DFT results

We ran TM on a substitutional Bi impurity at the Te site (10-fold site) in La2STe2 (space group Cmc2_1) (substituted fraction x = 1/12) and found that its net spin magnetic moment per cell is 1 Bohr magnetons and its maximum site-projected spin moment is 0.282 Bohr magnetons.

When the (001) surface of Mg2Y (space group I41/amd) (6.9 Å film) is calculated with r²SCAN+D3(BJ)-ATM+SOC (remark: doubtful: it includes the strain energy of another functional's geometry), the γ_surf is 0.95 J/m².

We ran DFT (PBEsol) on Ta6WCo5 (space group Immm) (remark: not the ground state) and found that its V/N is 14.5 Å3/atom.

When the (001) facet of Rh2Ni3 (space group Immm) (slab thickness = 12.8 Å) is calculated with HSE12s (remark: doubtful: it includes the strain energy of another functional's geometry), the γ_surf is 0.79 J/m².

We ran r2SCAN meta-GGA on a neutral P vacancy defect (site 1 of 2) in ordered LaP0.8Sb0.2 (space group C2/m) (30-atom supercell, referenced to the pure elements) and found that its E_form is 3.49 eV.

We ran DFT (PBEsol) on neutral Ag on the S site (next to 2 Ag and 1 Sb) in silver antimony sulfide (AgSbS2) (space group P-1) (periodic cell with 32 atoms) and found that its mean outward displacement of first-shell atoms from the defect site is -0.029 Å and its maximum change in position of a host atom is 0.762 Å.

When the (010) facet of La3Al3Si (space group Imm2) (slab thickness = 4.4 Å) is calculated with r²SCAN+SOC, the mean density of states in a window of roughly ±0.2 eV centred on E_F is 0.734 states/eV per atom.

When gamma-germanium(IV) nitride is calculated with DFT (PBEsol), the V/N is 10.0 Å3/atom.

When a substitutional H impurity at the O site (site 1 of 3) in sulphur trioxide (SO3) (space group P2_1/c) (substituted fraction x = 1/24) is calculated with rVV10, the net spin magnetic moment per cell is 1 Bohr magnetons and the maximum site-projected spin moment is 0.177 Bohr magnetons.

When neutral Zn on the Mg site (site 2 of 2) in ordered Mg0.5Zn0.5O (space group Cmmm) (24-atom supercell, referenced to the pure elements) is calculated with HSE06 hybrid DFT (remark: doubtful: it includes the strain energy of another functional's geometry), the E_form is 2.88 eV.

When Ag substituting for Au in L10 AuCu (space group P4/mmm) (1 in 16) is calculated with optB88-vdW, the mean density of states in a window of roughly ±0.4 eV centred on E_F is 0.278 states/eV per atom.

We ran r2SCAN meta-GGA on silver metasilicate (Ag2SiO3) (space group Pmmn) and found that its compression modulus is 113 GPa.

We ran DFT (PBEsol) on the (010) surface of La5NiTe2 (space group Pbam) (12.5 Å film) and found that its γ_surf is 0.82 J/m².

When bismuth pyrotitanate (Bi2Ti2O7) (space group C2/m) is calculated with DFT-LDA (remark: doubtful: it includes the strain energy of another functional's geometry), the formation energy per atom is -2.37 eV per atom.

We ran DFT (PBEsol) on the (11-20) facet of VCoSi (space group P6_3mc) (slab thickness = 7.7 Å) and found that its work function is 4.88 eV.

We ran BEEF-vdW on CaLaRh4In2 (space group P-6m2) and found that its mean density of states in a window of roughly ±0.2 eV centred on E_F is 0.555 states/eV per atom.

When Zn substituting for Nb in A15 Nb3Al (space group Pm-3n) (1 in 24) is calculated with r²SCAN+SOC (remark: doubtful: it includes the strain energy of another functional's geometry), the ΔE_sub is -0.04 eV.

When Ba2Pd4InSn3 (space group P-4m2) is calculated with DFT (PBEsol), the mean density of states in a window of roughly ±0.4 eV centred on E_F is 0.597 states/eV per atom.

When Ag3Cu2 (space group P4/nmm) is calculated with AM05, the mean density of states in a window of roughly ±0.2 eV centred on E_F is 0.276 states/eV per atom.

We ran DFT (PBEsol) on Fe3CoRh4As8 (space group Cm) and found that its mean density of states in a window of roughly ±0.4 eV centred on E_F is 0.449 states/eV per atom and its alloy formation enthalpy from the Pmn21 parent compounds CoRhAs2 and FeRhAs2 is -6.445 meV per atom.

When RuPtZnAl (space group F-43m) is calculated with DFT (PBEsol), the mean density of states in a window of roughly ±0.4 eV centred on E_F is 0.337 states/eV per atom.

We ran HSE12 on PtTe5 (space group Cmmm) and found that its calculated E_g is 0.00 eV.

When a neutral I vacancy defect in a sheet of cadmium(II) iodide (CdI2) (periodic cell with 36 atoms) is calculated with mBEEF, the calculated largest energy gap near the Fermi level is 2.894 eV and the calculated gap between the highest occupied and lowest unoccupied levels is 0.000 eV.

When W substituting for Mo in Mo4GaS8 (space group F-43m) (6.25% W) is calculated with r2SCAN meta-GGA (remark: doubtful: the cells may differ in a second way, such as a distortion that only some of them made, so their differences needn't come from the stated change), the mean density of states in a window of roughly ±0.4 eV centred on E_F is 0.329 states/eV per atom and the spin polarization near the Fermi level is -18.73 %.

We ran rMS-RPBEl on the (110) surface of VCr8 (space group I4/mmm) (12.0 Å film) (remark: doubtful: it includes the strain energy of another functional's geometry) and found that its γ_surf is 3.44 J/m².

When the (001) surface of ZrCo4P2 (space group P42/mnm) (3.5 Å film) is calculated with HSE06 hybrid DFT (remark: doubtful), the ionization potential is 4.35 eV.

We ran r2SCAN meta-GGA on TiCuAl (space group I4mm) and found that its lattice parameter a is 2.848 Å and its c lattice constant is 10.56 Å.

We ran HSE06 hybrid DFT on the (100) facet of BaZn2Bi2 (space group I4/mmm) (slab thickness = 7.5 Å) (remark: doubtful: it includes the strain energy of another functional's geometry) and found that its γ_surf is 0.40 J/m².

We ran DFT (PBEsol) on a neutral Rh vacancy defect in MgTaRh2 (space group I4/mmm) (32-atom supercell, referenced to the pure elements) and found that its E_form is 2.68 eV.

We ran HISS on the (110) surface of Nb5Ru (space group P4/mmm) (6.8 Å film) and found that its mean density of states in a window of roughly ±0.2 eV centred on E_F is 0.898 states/eV per atom.

When a neutral In vacancy defect (site 2 of 2) in NiIn2Te4 (space group I-4) (periodic cell with 35 atoms) is calculated with DFT (PBEsol), the mean density of states in a window of roughly ±0.4 eV centred on E_F is 0.673 states/eV per atom.

We ran r2SCAN meta-GGA on a substitutional Pt impurity at the Co site (next to 6 Co, 3 Cu and 5 Ti) in Ti3Co4Cu (space group R-3m) (substituted fraction x = 1/16) and found that its mean density of states in a window of roughly ±0.4 eV centred on E_F is 0.604 states/eV per atom, its spin polarization near the Fermi level is 10.01 %, its net spin magnetic moment per cell is 6.8 Bohr magnetons and its maximum site-projected spin moment is 1.191 Bohr magnetons.